{"formula": "third intermediate in the aqueous oxidation of the Ga-P bond of Ga(OH)2(H2O)-PH2 (a cluster model of GaP) by Br2", "case": "3 further explicit waters, etchant at 1 mol/L, multistep oxidation; at this point: with the bond whole and a new group other than water on the metal after the oxidant has split", "xc": "B3LYP-D4/C-PCM", "Ga–P distance to the leaving group [Å]": 2.463, "internuclear separation R(Ga–Br) of the new bond [Å]": 2.677, "angle between the newly bound group and the leaving group at the reaction center [degrees]": 73}